Computed values

α-cristobalite SiO<sub>2</sub>(101) with 4.9 F per nm², after adding 0.6 HF per nm², recoil ejection of OH from the surface, kick along the outward normal to the group OH as a whole, which has 1 O-Si bond to the surface and whose O lies 0.61 Å below the highest atom, 1.63 nm² cell at 0 K, one trajectory after a recoil of 8.219 eV / r²SCAN molecular dynamics / attractive force drawing OH back to the surface after 95.81 fs: 0.05 eV/Å / attractive force drawing OH back to the surface after 122.81 fs: -0.01 eV/Å